Simulation summary

When GdSH (space group P4/nmm) (at 6 GPa) is calculated with r²SCAN, the maximum local spin moment is 6.767 μ_B.
We ran PBEsol on Sn4V (space group I-42m) (remark: doubtful) and found that its maximum local spin moment is 1.211 μ_B.
We ran mBJ on CrSe3Si (space group R-3) and found that its maximum local spin moment is 2.842 μ_B.
We ran HISS on C20H12N4NiS8 (space group P-1) and found that its maximum local spin moment is 0.221 μ_B.